DFT results

Within PBEsol, monoclinic CoSi$_{3}$Zr$_{3}$ [C2/m] is found to have an atomic volume of 16 Å³/atom. monoclinic Hf$_{2}$Si$_{4}$TiZr [Pm] (-3% uniaxial strain along [100]) was studied in SevenNet-0 (machine-learned potential), where its strain energy E$_{s}$ equals 9.972 meV per atom and its σ$_{uniaxial}$ (tensile > 0) equals -6.322 GPa. orthorhombic dilithium oxide (Li$_{2}$O) [Pnma] (+3% biaxial strain in the (100) plane) was studied in WC, where its electron effective mass equals 0.76 m_0. tetragonal Ag$_{5}$Ca$_{4}$Sr [P4/mmm] (+1% biaxial strain in the (001) plane, other dimensions held) was studied in mTASK (remark: doubtful), where its mean density of states in a window of roughly ±0.2 eV centred on E$_{F}$ equals 0.622 states/eV per atom. Within SevenNet-0 (machine-learned potential), cubic AuInSb [F$\bar{4}$3m] is found to have a compression modulus of 49 GPa. Within PBEsol, monoclinic Cd$_{2}$SeSn$_{2}$Te$_{3}$ [C2/m] is found to have an E$_{f}$ of -0.3 eV atom⁻¹. Within HSE06, Sn2Cd3S3Se2 [Imm2] is found to have an E$_{f}$ of -0.4 eV atom⁻¹. wolframite-type magnesium wolframate (-0.5% biaxial strain in the (001) plane) was studied in r2SCAN+rVV10 (remark: doubtful), where its hole conductivity effective mass (directional harmonic mean) equals 3.922 m_0.